{"formula": "Ir2HfSi", "sg": "Pnma", "xc": "r2SCAN", "formation energy from the elements [eV per atom]": -0.98}
{"formula": "PbFe₂Sc₆", "sg": "Immm", "xc": "PBEsol", "formation energy from the elements [eV per atom]": -0.27}
{"formula": "AlGaAg₂Te₄", "sg": "I-4", "xc": "r2SCAN", "formation energy from the elements [eV per atom]": -0.39}
{"formula": "discandium carbide", "sg": "P-3m1", "xc": "r2SCAN", "formation energy from the elements [eV per atom]": -0.55}
{"formula": "SnHf₂", "sg": "Pnma", "xc": "r2SCAN", "formation energy from the elements [eV per atom]": -0.36}
{"formula": "GaCdCuS₃", "sg": "Cm", "xc": "r2SCAN", "formation energy from the elements [eV per atom]": -0.72}
{"formula": "NbTi₅C₃", "sg": "C2/m", "xc": "r2SCAN", "formation energy from the elements [eV per atom]": -0.71}
{"formula": "ZrY₅N₆", "sg": "C2/m", "xc": "r2SCAN", "formation energy from the elements [eV per atom]": -1.97}